When rutile TiO2 [P42/mnm] is calculated with PBEsol+U (remark: doubtful: it includes the strain energy of another functional's geometry), the energy difference ΔE relative to the anatase polymorph is 11.59 meV atom⁻¹.
We ran GGA-PBE on fluorite-type silicon(IV) oxide [Fm-3m] (remark: doubtful: it includes the strain energy of another functional's geometry) and found that its energy difference ΔE relative to the anatase polymorph is 1006 meV atom⁻¹.